When Sb on Al's site in zinc-blende AlAs (F-43m) (neutral, 1e20 defects/cm³) is calculated with r2SCAN + T-matrix and Boltzmann transport (remark: this method missed its lab check), the mean phonon-defect scattering rate (0.5 THz) is 0.31 ns⁻¹, the mean phonon-defect scattering rate (1 THz) is 12 ns⁻¹, the mean phonon-defect scattering rate (1.5 THz) is 410 ns⁻¹, the mean phonon-defect scattering rate (2 THz) is 100 ns⁻¹, the mean phonon-defect scattering rate (3 THz) is 80 ns⁻¹ and the mean phonon-defect scattering rate (4 THz) is 65 ns⁻¹. We ran LAK on r2SCAN geometries on a Ga atom (bonded to 5 O; 2.54 Å from the defect) at interstitial H (charge +1; as a hydroxyl; nearest metals Ga at 2.4 Å, Ga at 2.5 Å, Ga at 2.8 Å, Ga at 2.8 Å and In at 3.2 Å) in a-InGaZnO (In:Ga:Zn = 2:3:1) (remark: such values missed their lab check; a learned potential made the glass) and found that its quadrupole coupling C_Q of ⁷¹Ga is 6.2 MHz. We ran transition-state theory on r2SCAN+rVV10 on the reaction O-H* + SiHCl3 → O-SiCl3* + H2 (first ligand exchange) on (101) surface of α-cristobalite SiO2 with 4.9 Q³ silanols per nm² (1.63 nm² cell) (remark: this method missed its lab check on barriers) and found that its log10 of the rate of crossing the barrier in s⁻¹ (from the gas at 1 Torr, per free site, 100 °C) is -12.7, its log10 of the rate of crossing the barrier in s⁻¹ (from the gas at 1 Torr, per free site, 200 °C) is -9.8, its log10 of the rate of crossing the barrier in s⁻¹ (from the gas at 1 Torr, per free site, 300 °C) is -8.0, its log10 of the rate of crossing the barrier in s⁻¹ (from the gas at 1 Torr, per free site, 400 °C) is -6.7, its log10 of the rate constant of crossing the barrier in s⁻¹ (from the adsorbed state, 100 °C) is -6.5 and its log10 of the rate constant of crossing the barrier in s⁻¹ (from the adsorbed state, 200 °C) is -2.7. We ran ωB97X-D3(BJ) on the gas-phase oxidative addition RhCp + HI → RhHCpI and found that its I-H distance (broken bond, in the product) is 2.84 Å, its I-H Mayer bond order (broken bond, in the product) is 0.04, its Rh-I distance (new bond in the product) is 2.53 Å, its Rh-I Mayer bond order (new bond in the product) is 0.99, its Rh-H distance (new bond in the product) is 1.55 Å and its Rh-H Mayer bond order (new bond in the product) is 0.89. We ran HSE06 on an O vacancy with added 2 F near the interface of amorphous HfO2 on amorphous InGaZn4O7 (1.8 Å into the amorphous InGaZn4O7 from interface 1) (remark: one site in one model; not checked against measurements) and found that its binding energy (positive if bound) relative to 2 free F atoms (charge 0 before and after) is 8.95 eV. We ran r2SCAN+rVV10 on a surface Al atom (bonded to 5 O, and to O of the adsorbate; 1.9 Å below the adsorbate-free surface's top heavy atom) beside intact adsorbed benzaldehyde on amorphous Al2O3 with 7.2 OH per nm² (coverage 0.90 per nm²) (remark: one small patch, and a learned potential made the glass; the surface is metastable, as it has a lower form) and found that its shortest bond length Al-O is 1.82 Å, its longest bond length Al-O is 2.13 Å and its bond length Al-O (to the adsorbate) is 2.00 Å. We ran r2SCAN on an In atom (bonded to 6 O; 3.60 Å from the defect) at interstitial H (charge +1; as a hydroxyl; nearest metals Ga at 2.3 Å, Ga at 2.7 Å, In at 2.8 Å, Zn at 2.9 Å and In at 3.0 Å) in amorphous phase of InGaZnO4 (3 K/ps quench) (remark: not checked against measurements; a learned potential made the glass; includes a lasting rearrangement of the glass; without the cell's charged background, about 0.2 eV higher per unit of positive charge; with the core hole its sign may differ) and found that its initial-state In 1s binding-energy shift (relative to its element's mean in the defect-free film) is -0.59 eV and its initial-state In 1s binding-energy shift (relative to the same atom without the defect) is -0.14 eV. We ran PBEsol on gallium(III) nitride (P6_3mc, hexagonal) (wurtzite structure, under a constant hydrostatic pressure of 4 GPa, in tension along [2-1-10], other stresses relaxed, stress and strain counted from the hydrostatic state) and found that its true tensile stress (at 25% tensile strain) is 35.5 GPa. We ran RPBE-D3//r2SCAN+rVV10 on C2H6(ads) on Si0.5Ge0.5(100)-(2×1)-Cl, with two Cl per dimer, one on each atom (coverage 0.82 per nm², intact) (remark: not checked against measurements; one random arrangement of the alloy) and found that its adsorption energy (negative if bound) is -0.16 eV. We ran RPBE on rescaled rev-vdW-DF2 geometries on the C_Si defect 2.1 Å beneath the Sc-terminated (010) surface of ScSi (axes c < a < b) (remark: the same calculation in rev-vdW-DF2 missed its lab check on pure metals; reference state: run without spin, though it may be magnetic) and found that its segregation energy (from the like site 5.4 Å deep, negative if this site is favored) is 0.01 eV. When wurtzite-type GaN with magnesium substituted on 4.17% and titanium on 4.17% of the cation sites (stress-free, one quasi-random Ga44Mg2Ti2N48 cell) is calculated with PBEsol (remark: not checked against measurements), the electromechanical coupling kt² is 1.8 %. When the aqueous cleavage of the Si-N bond of Si(NH2)2F-NHSiH3 (a cluster model of silicon nitride) by water (helped by H3PO4) (3 further explicit waters, etchant at 1 mol/L, associative path) is calculated with LC-ωPBE-D3(BJ)/SMD//B3LYP-D4 (remark: this method missed its lab check), the Gibbs energy of the reactant complex relative to the separated reactants (25 °C) is 10.6 kJ/mol, the Gibbs energy of the first transition state relative to the separated reactants (Si-O forms, 25 °C) is 22.8 kJ/mol, the Gibbs energy of the first intermediate relative to the separated reactants (adduct, 25 °C) is -23.7 kJ/mol, the Gibbs energy of the second transition state relative to the separated reactants (2 H transfers, 25 °C) is -16.1 kJ/mol, the Gibbs energy of the second intermediate relative to the separated reactants (adduct, 25 °C) is -66.5 kJ/mol and the Gibbs energy of the third transition state relative to the separated reactants (Si-O forms, 25 °C) is -43.0 kJ/mol. When the reaction Ru(tmm)(CO)3 → C7H5O3Ru* + H* (by C-H scission; Ru(tmm)(CO)3 = tricarbonyl(trimethylenemethane)ruthenium) at a full inhibitor layer of ethanol (bound by EtOH → C2H5O* + ½ H2; 5.9 per nm²) on bare Mo(110) (1.54 nm² cell) is calculated with rev-vdW-DF2//r2SCAN+rVV10 (remark: not checked against measurements; an unconfirmed saddle; the inhibitors move aside, over an unknown barrier), the transition-state energy (relative to the separated reactants) is 0.49 eV, the activation barrier (from the adsorbed state) is 0.84 eV and the shift of the transition-state energy by the inhibitor (inhibited less uninhibited surface, each at its best site) is 5.09 eV. We ran scalar-relativistic PBE0 on the fluorine–neon neutral-atom pair in isolation (lowest electronic state found, relative to the separate atoms) (remark: not checked against measurements) and found that its interaction energy (2.2 Å apart) is 0.059 eV and its interaction energy (2.4 Å apart) is 0.014 eV. When an isolated pair of neutral Sc and Ag atoms (lowest electronic state found, relative to the separate atoms) is calculated with scalar-relativistic PBE0 (remark: not checked against measurements), the interaction energy (0.6 Å apart) is 976.3 eV, the interaction energy (0.7 Å apart) is 553.9 eV, the interaction energy (0.8 Å apart) is 323.5 eV, the interaction energy (0.9 Å apart) is 197.3 eV, the interaction energy (1 Å apart) is 124.6 eV and the interaction energy (1.1 Å apart) is 80.40 eV. We ran HSE06-D3(BJ)//r2SCAN+rVV10 on the reaction O-H* + HfCp(OMe)3 → O-Hf(C5H5)(OMe)2* + MeOH (HfCp(OMe)3 = (cyclopentadienyl)trimethoxohafnium) on β-Si3N4(0001) with 6.0 OH and 6.0 NH per nm² (1.50 nm² cell) (remark: r2SCAN+rVV10 missed its lab check on barriers; the slab has a lower form) and found that its activation barrier (from the adsorbed state) is 0.28 eV and its transition-state energy (relative to the separated reactants) is -0.92 eV. When an O atom (bonded to 3 Hf at 2.06 to 2.14 Å; 5.4 Å into the monoclinic HfO2(001) from the electrode's outer plane) in a stack of monoclinic HfO2(001) between TaC(001) electrodes is calculated with PBEsol ΔSCF on r2SCAN geometries (remark: atoms' shifts narrowly missed their lab check; one small model of the interface; the shift's zero is unsure by a few tenths of an eV), the core-level O 1s binding-energy shift (relative to the mean line 3 to 5.5 Å from the metal in the monoclinic HfO2(001)) is -0.28 eV, the initial-state part of the O 1s shift (relative to the mean line 3 to 5.5 Å from the metal in the monoclinic HfO2(001)) is -0.29 eV and the final-state (screening) part of the O 1s shift (relative to the mean line 3 to 5.5 Å from the metal in the monoclinic HfO2(001)) is 0.01 eV. We ran ωB97X-D3(BJ) on gaseous SnClI2 (name: chlorodiiodotin) and found that its Hirshfeld charge on the Sn atom is 0.36 e, its Hirshfeld charge on the Cl atom is -0.20 e, its Hirshfeld charge on each I atom is -0.08 e, its Hirshfeld spin population on the Sn atom is 0.50, its Hirshfeld spin population on the Cl atom is 0.11 and its Hirshfeld spin population on each I atom is 0.20. We ran r2SCAN+rVV10 on MoO2Cl2 adsorbed on a full inhibitor layer of acetylacetone (enol) (bound by Hacac → C5H7O2* + ½ H2; 2.7 per nm²) on bare W(110) slab (1.48 nm² cell) (remark: not checked against measurements; it binds more strongly between the inhibitors) and found that its molecular adsorption energy (negative if bound) is -0.64 eV. We ran HSE06 on S-site Mo in free-standing 2H-WS2 single layer and found that its most stable charge with Fermi level in mid gap is 0.00 e, its highest stable charge is 1 e and its lowest stable charge is -1 e. When an O atom (bonded to 1 In, 1 Ga and 2 Zn; 2.65 Å from the defect) at an O vacancy holding one H (charge -1; as H on metal; the missing O was bonded to 1 In and 2 Ga; nearest metals Ga at 1.5 Å, In at 1.6 Å, Ga at 2.3 Å, Ga at 3.3 Å and Zn at 3.6 Å) in a-InGaZnO (In:Ga:Zn = 1:4:1) is calculated with r2SCAN (remark: such values missed their lab check; a learned potential made the glass; metals trap two of the electrons, and in HSE06 such forms are almost never as stable as charge +1), the quadrupole coupling C_Q of ¹⁷O is 2.29 MHz and the field-gradient asymmetry η is 0.54. We ran r2SCAN+rVV10 with PBEsol's Born charges and ε∞ on rutile-type TiO2 with 1 Ge substituted for Ti per 8 formula units ((001) film at 0% biaxial strain, space group C2/m, the ideal rutile cell's axes a ≤ b, single domain at 0 K and fixed strain) (remark: this method missed its lab check; undoped rutile TiO2 comes out much too soft) and found that its mean static permittivity is 136, its static permittivity normal to the film is 154, its static permittivity along a is 127, its static permittivity along b is 127 and its static permittivity along c is 154. When a Ga atom (bonded to 4 O; 3.01 Å from the defect) at an O vacancy holding two H (charge 0; as two H on metals; the missing O was bonded to 4 In; nearest metals In at 1.9 Å, In at 2.2 Å, In at 2.4 Å, In at 2.4 Å and Ga at 3.4 Å) in a-InGaZnO (In:Ga:Zn = 3:1:2) is calculated with LAK on r2SCAN geometries (remark: such values missed their lab check; a learned potential made the glass), the quadrupole coupling C_Q of ⁷¹Ga is 11.4 MHz. When the elementary step AlH2F* → AlHF* + H* on the Al-terminated (110) surface of γ-TiAl is calculated with rev-vdW-DF2 (remark: this method missed its lab check; a bond is so stretched that an adsorbate may be little more than its pieces), the activation barrier from the adsorbed reactant is 0.16 eV. We ran PBE0-D3(BJ)//ωB97X-D3(BJ) on the silylation channel of the gas-phase HfF4 + SiH4 reaction leading to Hf(SiH3)F3 + HF (remark: not checked against measurements) and found that its reaction enthalpy at 298 K is 205.6 kJ/mol. We ran ωB97M-V//ωB97X-D3(BJ) on the dipolar dissociation (DD) channel e⁻ + Sb(SH)3 → [SH]⁻ + [Sb(SH)2]⁺ + e⁻ (gas phase) (remark: not checked against measurements) and found that its thermochemical threshold energy at 0 K is 7.58 eV. When the Si(CH3)(NH2)2-NHSiH3 cluster model of SiCN at the third transition state of silicon–nitrogen bond scission by HF2⁻ in water (3 further explicit waters, etchant at 1 mol/L, associative path; at this point: H transfer) is calculated with B3LYP-D4/C-PCM, the Si-N distance (bond to the leaving group) is 2.090 Å and the magnitude of the imaginary frequency is 802 cm-1. When MoCl5 adsorbed on a full inhibitor layer of 3-hexyne (bound by hexyne + H* → C6H11*; 2.7 per nm²) on amorphous MoO3 slab with a surface OH density of 4.1 per nm², modeling the native oxide on molybdenum (1.46 nm² cell) is calculated with transition-state theory on r2SCAN+rVV10 (remark: not checked against measurements; one patch of a glass that a learned potential made; with estimated vibrations), the Arrhenius activation energy of molecular desorption (400 °C) is 0.78 eV, the log10 of the prefactor of molecular desorption in s⁻¹ (400 °C) is 18.3, the log10 of the rate constant of molecular desorption in s⁻¹ (250 °C) is 10.8 and the log10 of the rate constant of molecular desorption in s⁻¹ (400 °C) is 12.5. When a Si dangling bond bonded to two C atoms and one N atom near the interface between nitrided SiO2 and 4H-SiC(11-20) (0.6 Å into the 4H-SiC from interface 1, total charge 0, reaction: Si-H + H2O → Si-OH + H2) is calculated with r2SCAN+rVV10 (remark: one path at one site in one model; not checked against measurements), the forward barrier is 1.04 eV, the reverse barrier is 1.49 eV and the reaction energy (final less initial state) is -0.45 eV. When a free-standing (011) film of 8 cation layers cut from polar orthorhombic (Pca21) HfO2 (polar axis c, with 2 × (F⁻ added on the positive face and O replaced by F on the negative face) per 37 Å² cell) is calculated with r2SCAN on r2SCAN+rVV10 geometries (remark: not checked against measurements; it may have no barrier to the lower form; only metastable), the vacuum level at the polarization's positive face minus that at its negative face is 0.35 eV. When a single Ru adatom at a square-microfacet (A-type) step on Ru(0001) with Bi occupying every third site along its edge is calculated with transition-state theory on PBEsol (remark: the same calculation in r2SCAN+rVV10 missed its lab check on barriers; the adatom is metastable, as it's lower once it enters or rearranges the surface; functionals disagree on its spin; the added element's arrangement is assumed), the rate per path of descending the step by a hop (25 °C) is 2e-05 s⁻¹, the rate per path of descending the step by a hop (100 °C) is 0.060 s⁻¹, the rate per path of descending the step by a hop (250 °C) is 550 s⁻¹ and the rate per path of descending the step by a hop (400 °C) is 87000 s⁻¹. When a (110)-cut slab of alpha-PbO2-type TiO2 (Pbcn) with 5 cationic layers and vacuum on both sides (indexed on a 4.5 × 5.5 × 4.9 Å cell, bare) is calculated with one-shot HSE06 on r2SCAN+rVV10 orbitals and geometries (remark: not checked against measurements; these methods wrongly put other TiO2 phases below rutile), the energy relative to the bulk rutile (P42/mnm) phase is 211.6 meV per cation and the energy of the crystal that it was cut from relative to the bulk rutile (P42/mnm) phase is -8.7 meV per cation.